{"formula": "tetragonal Co4Mn2Sb3Ti", "sg": "I-4m2, #119", "xc": "r²SCAN", "shear modulus G [GPa]": 80, "modulus of elasticity [GPa]": 204}
{"formula": "trigonal AlC2Si", "sg": "P-3m1, #164", "xc": "r²SCAN", "shear modulus G [GPa]": 158, "modulus of elasticity [GPa]": 374}
{"formula": "InCrTeO6", "sg": "P-31c", "xc": "r²SCAN+U", "shear modulus G [GPa]": 88, "modulus of elasticity [GPa]": 225}
{"formula": "orthorhombic CoGe2Pd", "sg": "Pmc21, #26", "xc": "r²SCAN", "shear modulus G [GPa]": 76, "modulus of elasticity [GPa]": 193}
{"formula": "BaSr2Sn2O7", "sg": "P42/mnm", "xc": "r²SCAN", "shear modulus G [GPa]": 72, "modulus of elasticity [GPa]": 184}
{"formula": "HoCoSn", "sg": "Pnma", "xc": "r²SCAN", "shear modulus G [GPa]": 51, "modulus of elasticity [GPa]": 127}
{"formula": "MnFe3BTe2Cl2", "sg": "P3m1", "xc": "r²SCAN", "shear modulus G [GPa]": 10, "modulus of elasticity [GPa]": 27}
{"formula": "Pd7PtIn2Al2", "sg": "Pm", "xc": "r²SCAN", "shear modulus G [GPa]": 44, "modulus of elasticity [GPa]": 121}